Relaxed structures from a DFT study of CoCp2 adsorbed on fluorinated monoclinic HfO2(001), with 7.6 bridging F per nm²

They can include metastable forms and reference structures, such as a clean host or a free molecule. Learned potentials proposed many of the starting structures, and made any amorphous part.

A slab (C10CoF16H10Hf32O56, net moment 1 μB), relaxed in r2SCAN+rVV10 with the first 28 atoms held:
125
Lattice="10.179 0 0 0 10.3684 0 0 0 31" pbc="T T F"
F 4.031 1.17 5
F 9.121 1.17 5
F 4.032 6.354 5
F 9.121 6.354 5
O 4.256 3.743 5.235
O 9.346 3.743 5.235
O 4.256 8.927 5.235
O 9.346 8.927 5.235
F 1.398 0.967 5.609
F 6.487 0.967 5.609
F 1.398 6.151 5.609
F 6.488 6.151 5.609
Hf 3.034 4.912 6.149
Hf 8.123 4.912 6.149
Hf 3.034 10.096 6.149
Hf 8.123 10.096 6.149
Hf 0.001 2.387 6.374
Hf 5.09 2.387 6.374
Hf 0.001 7.572 6.374
Hf 5.09 7.572 6.374
O 1.676 3.53 6.748
O 6.765 3.53 6.748
O 1.676 8.714 6.748
O 6.765 8.714 6.748
O 3.606 1.24 7.465
O 8.695 1.24 7.466
O 3.606 6.424 7.466
O 8.695 6.424 7.465
O 4.034 3.889 7.776
O 9.129 3.888 7.771
O 4.037 9.072 7.769
O 9.127 9.073 7.768
O 0.853 1.599 8.261
O 5.944 1.595 8.259
O 0.856 6.78 8.264
O 5.941 6.781 8.264
Hf 2.454 2.779 8.671
Hf 7.55 2.773 8.663
Hf 2.462 7.958 8.666
Hf 7.549 7.956 8.662
Hf 4.705 0.228 9.11
Hf 9.795 0.228 9.11
Hf 4.706 5.412 9.115
Hf 9.809 5.407 9.118
O 6.36 4.22 9.446
O 1.268 9.402 9.447
O 1.276 4.217 9.469
O 6.353 9.396 9.451
O 3.139 1.329 10.055
O 8.229 1.326 10.053
O 3.139 6.508 10.063
O 8.234 6.509 10.055
O 8.711 3.845 10.345
O 3.615 9.027 10.343
O 8.699 9.034 10.339
O 3.62 3.854 10.364
O 0.402 0.962 10.942
O 5.483 0.956 10.943
O 0.4 6.136 10.959
O 5.487 6.135 10.955
Hf 7.138 4.939 11.281
Hf 2.071 4.958 11.324
Hf 2.053 10.131 11.28
Hf 7.132 10.129 11.281
Hf 4.293 2.407 11.74
Hf 9.397 2.404 11.732
Hf 4.286 7.573 11.746
Hf 9.374 7.582 11.721
O 5.932 3.54 12.109
O 0.834 3.569 12.141
O 0.802 8.764 12.114
O 5.902 8.754 12.137
O 2.709 1.294 12.638
O 7.817 1.278 12.633
O 7.781 6.465 12.637
O 2.71 6.493 12.66
O 8.258 3.929 12.923
O 3.149 9.127 12.914
O 8.244 9.114 12.924
O 3.179 3.954 12.978
O 5.095 1.604 13.63
O 10.126 6.854 13.632
O 10.168 1.653 13.659
O 5.054 6.85 13.676
Hf 1.679 2.783 14.02
Hf 6.765 2.751 13.994
Hf 1.641 7.962 13.993
Hf 6.753 7.961 14.004
Hf 3.716 0.26 14.241
Hf 8.814 0.264 14.249
Hf 8.807 5.449 14.243
Hf 3.711 5.487 14.412
F 5.333 4.073 14.718
F 0.252 4.212 14.769
F 0.274 9.406 14.783
F 5.366 9.399 14.786
O 2.512 1.426 15.185
O 7.606 1.433 15.189
O 2.315 6.583 15.181
O 7.606 6.631 15.188
F 2.667 3.974 15.444
F 7.778 4.018 15.39
F 2.746 9.155 15.384
F 7.809 9.184 15.395
H 5.844 5.842 16.162
C 4.885 5.981 16.647
H 4.754 8.223 16.8
C 4.45 7.256 17.169
H 4.494 3.935 17.495
C 4.31 4.998 17.539
H 8.031 6.349 18.042
C 3.455 7.037 18.159
C 3.371 5.641 18.391
Co 5.302 6.309 18.749
H 2.882 7.804 18.658
C 7.387 6.384 18.907
H 2.726 5.15 19.103
H 6.921 8.56 19.08
H 7.072 4.239 19.413
C 6.771 7.553 19.439
C 6.855 5.277 19.612
C 5.956 7.175 20.561
C 5.988 5.772 20.653
H 5.371 7.844 21.172
H 5.441 5.163 21.355

A slab (C10CoF16H10Hf32O56, net moment 1 μB), relaxed in r2SCAN+rVV10 with the first 28 atoms held:
125
Lattice="10.179 0 0 0 10.3684 0 0 0 31" pbc="T T F"
F 4.031 1.17 5
F 9.121 1.17 5
F 4.032 6.354 5
F 9.121 6.354 5
O 4.256 3.743 5.235
O 9.346 3.743 5.235
O 4.256 8.927 5.235
O 9.346 8.927 5.235
F 1.398 0.967 5.609
F 6.487 0.967 5.609
F 1.398 6.151 5.609
F 6.488 6.151 5.609
Hf 3.034 4.912 6.149
Hf 8.123 4.912 6.149
Hf 3.034 10.096 6.149
Hf 8.123 10.096 6.149
Hf 0.001 2.387 6.374
Hf 5.09 2.387 6.374
Hf 0.001 7.572 6.374
Hf 5.09 7.572 6.374
O 1.676 3.53 6.748
O 6.765 3.53 6.748
O 1.676 8.714 6.748
O 6.765 8.714 6.748
O 3.606 1.24 7.465
O 8.695 1.24 7.466
O 3.606 6.424 7.466
O 8.695 6.424 7.465
O 4.037 3.888 7.769
O 9.127 3.889 7.769
O 4.034 9.073 7.776
O 9.129 9.073 7.771
O 0.856 1.595 8.263
O 5.941 1.596 8.264
O 0.852 6.783 8.261
O 5.944 6.779 8.259
Hf 2.462 2.774 8.666
Hf 7.549 2.772 8.662
Hf 2.455 7.962 8.671
Hf 7.55 7.957 8.663
Hf 4.706 0.227 9.115
Hf 9.808 0.222 9.118
Hf 4.705 5.412 9.111
Hf 9.795 5.412 9.11
O 1.268 4.217 9.447
O 6.36 9.403 9.445
O 6.353 4.212 9.451
O 1.276 9.401 9.469
O 3.139 1.324 10.062
O 8.234 1.324 10.055
O 3.139 6.513 10.055
O 8.229 6.509 10.053
O 3.614 3.842 10.344
O 8.698 3.85 10.339
O 8.71 9.029 10.344
O 3.62 9.038 10.364
O 0.402 6.146 10.943
O 5.483 6.14 10.943
O 0.4 0.951 10.959
O 5.487 0.95 10.955
Hf 2.052 4.946 11.28
Hf 7.131 4.944 11.282
Hf 2.07 10.142 11.324
Hf 7.138 10.122 11.281
Hf 4.286 2.388 11.746
Hf 9.374 2.397 11.722
Hf 4.293 7.59 11.74
Hf 9.397 7.588 11.732
O 0.802 3.579 12.114
O 5.901 3.57 12.138
O 5.931 8.723 12.109
O 0.834 8.752 12.14
O 7.78 1.28 12.638
O 2.708 6.477 12.639
O 7.817 6.461 12.632
O 2.71 1.308 12.66
O 3.148 3.942 12.914
O 8.243 3.929 12.924
O 8.257 9.113 12.923
O 3.179 9.137 12.978
O 10.125 1.669 13.632
O 5.094 6.787 13.631
O 5.053 1.664 13.677
O 10.167 6.836 13.659
Hf 1.64 2.777 13.993
Hf 6.753 2.776 14.005
Hf 6.765 7.935 13.994
Hf 1.679 7.965 14.02
Hf 8.806 0.264 14.243
Hf 3.716 5.443 14.242
Hf 8.814 5.448 14.249
Hf 3.711 0.301 14.412
F 5.333 9.257 14.718
F 0.273 4.221 14.783
F 5.365 4.213 14.789
F 0.252 9.395 14.769
O 2.314 1.397 15.18
O 7.606 1.446 15.188
O 2.511 6.608 15.185
O 7.605 6.617 15.189
F 2.744 3.97 15.384
F 7.808 4 15.395
F 2.667 9.157 15.443
F 7.777 9.201 15.39
H 5.844 0.667 16.166
C 4.881 0.793 16.65
H 4.724 3.033 16.812
C 4.429 2.062 17.176
H 4.512 9.108 17.486
C 4.315 10.168 17.535
H 8.007 1.325 18.061
C 3.432 1.826 18.159
C 3.364 0.428 18.385
H 2.847 2.583 18.658
Co 5.284 1.119 18.757
C 7.361 1.29 18.925
H 2.722 10.294 19.092
H 6.786 3.43 19.194
H 7.156 9.479 19.337
C 6.685 2.402 19.508
C 6.889 0.128 19.579
C 5.992 0.532 20.634
C 5.891 1.935 20.609
H 5.272 2.546 21.247
H 5.474 10.235 21.308
